When the first transition state in the aqueous cleavage of the Si-Br bond of Si(SiH3)3-Br (a cluster model of silicon after a halogen's etch) by acid hydrolysis with H3O⁺ (2 further explicit waters, etchant at 1 mol/L, associative path; at this point: Si-O forms) is calculated with B3LYP-D4/C-PCM, the distance between the central Si and the leaving Br is 2.328 Å and the imaginary frequency (absolute value) is 84 cm⁻¹.
We ran HSE on oxygen interstitial close to the amorphous Al₂O₃/amorphous In₃GaZn₂O₈ interface (1.3 Å into the amorphous Al2O3 from interface 1, bonded to 2 O at charge +2, bonded to 3 Al at charge -2) (remark: one site in one model) and found that its total spin magnetization in charge state 0 is 0.00 Bohr magnetons, its d_min of the O atom (bond to O, q = 0) is 1.490 Å and its partial charge of the oxygen atom from intrinsic atomic orbitals, charge state 0 is -0.46 e.
When the reaction Ta(N(CH3)2)5(NH)* + H* → Ta(N(CH3)2)4(NH)* + HN(CH3)2* on N-terminated ε-TaN(10-11) is calculated with rev-vdW-DF2, the Ta-N separation at the saddle point for the dissociating bond is 3.12 Å, the N···H distance in the TS geometry (bond making) is 1.38 Å, the magnitude of the imaginary vibrational wavenumber at the saddle point, slab kept rigid is 1141 cm⁻¹, the net Bader charge of the adsorbate at the transition state is -1.11 e and the E_ZPE(TS) − E_ZPE(IS) is -0.07 eV.
We ran r²SCAN on HSE06 geometries on the Sn_Ga–v_As complex in ZB AsGa (charge +1, spin 1/2, about Cs symmetry, nucleus: As with 3 Ga at 2.44 to 2.46 Å and 1 Sn at 2.73 Å, 5.99 Å from the atom with the most spin) (remark: this charge is never the stable one) and found that its ⁷⁵As nuclear quadrupole coupling constant is 23.6 MHz and its site spin magnetisation (Voronoi-cell integration) is 0.083 electrons.
We ran r²SCAN with half a core hole on an O atom (neighbours Zn at 2.00 Å (which has 4 O), Zn at 2.00 Å (3 O), Zn at 2.14 Å (4 O), In at 2.22 Å (6 O); 3.25 Å from the defect) at an O vacancy (charge 0; the missing O was bonded to 4 Zn; nearest metals Zn at 1.6 Å, Zn at 1.8 Å, Zn at 1.8 Å, Zn at 2.2 Å and Zn at 2.7 Å) in a-InZnO (In:Zn = 1:5) (1 eV broadening, energy scale calibrated to ZnO's measured peak) (remark: not checked against measurements; a learned potential made the glass; it may ionize in a larger cell) and found that its O K-edge XANES peak height (absolute cross section, peak 1 of 3) is 0.98 Mb, its absolute height of the 2nd of 3 peaks in the oxygen K-edge absorption spectrum is 0.94 Mb and its peak absorption cross section σ_peak at the oxygen K edge (3rd peak out of 3) is 0.69 Mb.
We ran DD-PBE0 on HSE06 geometries on As on N's site next to interstitial H in wurtzite GaN (P63mc) (charge 0, spin 1/2, about Cs symmetry, nucleus: N with 4 Ga at 1.93 to 1.97 Å, 1.97 Å from the atom with the most spin) (remark: this charge is never the stable one) and found that its ¹⁴N Fermi contact hyperfine constant is 32.6 MHz, its axial part b of the ¹⁴N hyperfine interaction (A∥ = a_iso + 2b) is 2.84 MHz, its ¹⁴N NQCC is 0.36 MHz and its site spin magnetisation (Voronoi-cell integration) is 0.066 electrons.
We ran r²SCAN+rVV10 on the reaction GeH3* → GeH2* + H* (decomposition of an adsorbed fragment; the group's H moves to a surface Si atom that is two bonds from its site, and its Ge atom bonds to a surface Si atom that is bonded to its site) at two neighbouring rebonded atoms at a step's foot (Si-GeH3 and Si-H) on otherwise clean Si(001)-(2×1) with rebonded SB step edges (4.73 nm² cell) (remark: a bare dimer is flat rather than buckled in some state; its electronic state is in doubt; the steps were kept buckled, though a level form with spins is lower in some methods) and found that its length of the newly formed H-Si bond in the product is 1.49 Å and its length of the newly formed Ge-Si bond in the product is 2.39 Å.
When the etch step (*O)2SiF2 + HCl(g) + H2O(g) → (*O)SiClF2 + *OH + H2O(g) (HCl breaking the Si-O back bond, with H2O as the proton's relay; once the site has reacted with 1 HF) on a-SiO₂ with 4.1 OH/nm² (at a site where one Si atom starts bonded to F at 1.57, F at 1.58, O at 1.59, O at 1.61 Å, 1.45 nm² cell) is calculated with RPBE//r²SCAN+rVV10 (remark: not checked against measurements; a proton is already shared or passed in the adsorbed state; one patch of a glass that a learned potential made; one site of one small amorphous model; the surface is metastable, as it has a lower form), the joint adsorption energy of both molecules prior to reaction, with negative values for bound states is -0.41 eV.
When the band of the symmetric Ir-Si stretch of Si bonded to two C and two Ir (mixed with the skeletal bend at Si bonded to two C and two Ir; one mode per cell) at the reacting site after the step SiMe3* → SiMe2* + Me* (earlier: SiMe3(NMe2) dissociates at its bond to NMe2) on bare Ir(111) (1.0 nm² cell) is calculated with rev-vdW-DF2 (remark: the product may have lower forms), the ⟨d⟩ of the stretching bonds is 2.389 Å.
When the aqueous cleavage of the Si-Si bond of SiH(SiH3)2-SiH3 (a cluster model of silicon) by water (2 further explicit waters, in pure water, direct path with no adduct) is calculated with LC-ωPBE-D3(BJ)/SMD//B3LYP-D4 (remark: this method missed its lab check), the Δ‡G at 25 °C (greatest increase from the reactants or any preceding local minimum) is 166.1 kJ mol⁻¹ and the decadic logarithm of the Eyring–Polanyi rate per bond in s⁻¹ at 25 °C in neat water is -16.3.
When Zr diffusion by exchange with a vacancy in hexagonal Hf (P6₃/mmc) (on Hf's site, paired with a vacancy of Hf) is calculated with r²SCAN (remark: this method missed its lab check on differences between solutes), the diffusion activation energy at the equilibrium vacancy concentration is 3.55 eV and the activation energy of diffusion at a fixed vacancy concentration is 1.03 eV.
When the reaction Ni(tmeda)(CH₃)Cl* + H* → Ni(tmeda)Cl* + CH₄* on Ni(111) (tmeda: tetramethylethylenediamine) is calculated with r²SCAN+rVV10//rev-vdW-DF2 (remark: the same calculation in rev-vdW-DF2 missed its lab check; only an estimate, as no saddle converged; further bonds break past the saddle), the Ea relative to separately adsorbed reactants is 0.71 eV.
When magnesium-doped Hf₀.₅Zr₀.₅O₂ in the polar Pca2_1 phase, Mg on 6.25% of cation sites with compensating V_O on 3.12% of O sites ((001) film at 0% biaxial strain, one quasi-random Hf15Zr15Mg2O62 cell, lowest unconstrained path found for polarization reversal in 32 formula units) is calculated with GGA-PBEsol (remark: not checked against measurements), the transition-state energy for polarization switching, relative to the initial polar state is 27.3 meV per formula unit.
We ran LAK on r²SCAN geometries on an H atom (neighbours In at 1.97 Å (which has 5 O), In at 2.05 Å (5 O); nearest O at 2.55 and 2.66 Å) at an O vacancy holding one H (charge +1; as H on metal; the missing O was bonded to 3 In; nearest metals In at 2.0 Å, In at 2.1 Å, In at 2.3 Å, Zn at 2.8 Å and Ga at 3.3 Å) in a-In–Ga–Zn–O with cation ratio In:Ga:Zn = 3:1:1 (remark: such values missed their lab check, which had only other elements; a learned potential made the glass; includes a lasting rearrangement of the glass) and found that its electric quadrupole coupling constant C_Q of the ²H nucleus is 0.050 MHz and its η (EFG) is 0.05.
We ran RPBE//rev-vdW-DF2 on the reaction Sc(Me-amd)Cp2* → Sc(CH3NC(CH3)NCH2)Cp2* + H* on Al/Sc-terminated Al3Sc(111) precovered with 2.5 CH3CH(CH2)CH3 per nm² (2.03 nm² cell, Me-amd: N,N'-dimethylacetamidinate) (remark: the reactant is unbound in this method, so this means little) and found that its ETS − EIS, with the adsorbed reactant as initial state is 1.46 eV.
When an H atom (neighbours Ga at 1.62 Å (which has 4 O), Ga at 1.78 Å (3 O); nearest O at 2.40 and 2.46 Å; H at 2.18 Å) at an O vacancy holding two H (charge 0; as two H on metals; the missing O was bonded to 3 Ga; nearest metals Ga at 1.6 Å, Ga at 2.0 Å, Ga at 2.1 Å, Ga at 3.0 Å and Ga at 3.6 Å) in amorphous Ga2O3 is calculated with HSE06 on r²SCAN geometries (remark: such values missed their lab check, which had only other elements; a learned potential made the glass), the electric quadrupole coupling constant C_Q of the ²H nucleus is 0.081 MHz and the η (EFG) is 0.25.
When La2O3 (P-3m1) (A-type structure, in tension along [2-1-10], other stresses relaxed) is calculated with r²SCAN (remark: past the first instability in r2SCAN), the ΔV/V0 at 22.5% tensile strain is 9.6 %, the ΔV/V0 at 25% tensile strain is 10.6 % and the ΔV/V0 at 27.5% tensile strain is 9.2 %.
When an In atom (bonded to 3 Co of the surface) of reacted InCl3 (split into In (on Co) and 3 × Cl (on Co)) on bare Co(0001) (coverage 1.19 per nm²) is calculated with r²SCAN+rVV10 (remark: other products may be lower), the shortest In–Co_surf bond distance is 2.62 Å, the longest adsorbate–surface In–Co bond is 2.92 Å and the vertical distance above the highest heavy atom of the adsorbate-free surface is 2.4 Å.
We ran r²SCAN on an H atom (neighbours Ga at 1.56 Å (which has 3 O); nearest O at 2.78 and 2.80 Å) at an O vacancy holding one H (charge -1; as H on metal; the missing O was bonded to 1 Ga and 3 Zn; nearest metals Ga at 1.8 Å, Zn at 2.6 Å, Zn at 2.6 Å, Zn at 2.7 Å and Ga at 2.8 Å) in amorphous Ga-Zn oxide (Ga:Zn = 1:1) (remark: such values missed their lab check, which had only other elements; a learned potential made the glass; metals trap two of the electrons; includes a lasting rearrangement of the glass) and found that its electric quadrupole coupling constant C_Q of the ²H nucleus is 0.074 MHz and its η (EFG) is 0.02.
When a Zn atom (bonded to 4 O; to 5 O without the defect; 2.81 Å from the defect) at interstitial H (charge +1; as a hydroxyl; nearest metals Ga at 2.4 Å, Ga at 2.5 Å, Zn at 2.8 Å, In at 3.4 Å and Zn at 3.5 Å) in a-In–Ga–Zn–O with cation ratio In:Ga:Zn = 1:3:6 is calculated with r²SCAN (remark: not checked against measurements; a learned potential made the glass; without the cell's charged background, about 0.2 eV higher per unit of positive charge; with the core hole its sign may differ), the initial-state Zn 1s core-level binding energy shift relative to the Zn average in the defect-free film is -0.07 eV and the initial-state Zn 1s core-level shift (CLS) from the same atom's binding energy in the pristine structure is 0.26 eV.
When the v_Al–Hᵢ complex in θ-Al₂O₃ (C2/m) (charge +1, spin 3/2, on the Al site with 4 O at a mean 1.77 Å, about Cs symmetry, nucleus: Al with 6 O at 1.85 to 2.01 Å, 1.91 Å from the atom with the most spin, mean of 2 alike) is calculated with HSE (remark: the isotropic part lacks core polarization), the a_iso(²⁷Al) is -7.83 MHz and the axial part b of the aluminum-27 hyperfine interaction (A∥ = A_iso + 2b) is 0.41 MHz.
We ran PBEsol on r²SCAN+rVV10 geometries on ferroelectric orthorhombic (Pca2_1) Hf₀.₅Zr₀.₅O₂(001) sandwiched between short-circuited Ni(001) electrodes (10 cation planes thick, ordered alloy, fcc Ni strained to fit the film, abrupt single-domain model, polarization counted from cubic fluorite) (remark: the same calculation in HSE06 missed its lab check) and found that its electron SBH at the interface on the tail side of the polarization vector is 1.72 eV, its electron barrier height for polarization directed toward the interface is 2.18 eV, its φBp at the interface where P points from the electrode into the film is 2.32 eV and its hole injection barrier at the electrode to which the polarization points is 1.86 eV.
We ran r²SCAN+rVV10//rev-vdW-DF2 on the reaction Al(C2H5)(Cp)* → Al(Cp)* + C2H5* on Al-terminated NiAl(100) (remark: this method puts whole depositions too far uphill; an adsorbate's ring lies on the surface, and has nearly left its metal) and found that its ΔE_rxn (species adsorbed separately) is -0.48 eV.
We ran DD-r²SCAN on the Al_Mg–N_O complex in cubic MgO (Fm3̄m) (in its lowest form at each charge) (remark: not checked against measurements) and found that its relaxation volume in charge state +1 with the Fermi level at the valence band maximum is -0.6 Å^3 and its relaxation volume (charge state +1, electron reservoir at the CBM) is 9.8 Å^3.